Computed values

When Co7Ge (Pmm2) is calculated with r2SCAN meta-GGA, the calculated band-gap energy is 0.0 eV. We ran HSE06 hybrid DFT on TiPd5Si (P4/mmm) and found that its calculated band-gap energy is 0.0 eV. When GdRbS4Si (#62) is calculated with r2SCAN+rVV10, the calculated band-gap energy is 2.8 eV. We ran HSE06 hybrid DFT on CrLaO6Te (#163) and found that its calculated band-gap energy is 4.5 eV.